[r²SCAN] KNbO3 (Fd-3m): lattice parameter along the a axis = 10.59 Å
[MACE-MPA-0 (machine-learned potential)] Fe4Pd2Pt3 (Fmm2, #42) (remark: doubtful: the cell and its end members may not have kept one structure): ΔE_mix vs. I4/mmm Fe4Pd5 and I4/mmm Fe4Pt5 = -2.765 meV per atom
[HSE06] CdZn2S2Se (P63mc), (10-10) surface, 3.4 Å film: electron affinity = 3.10 eV
[HSE06] Zr2CoGa (P2_1/m, #11), (010) surface, 11.3 Å thick film (remark: doubtful: it includes the strain energy of another functional's geometry): E_surf = 1.85 J m⁻²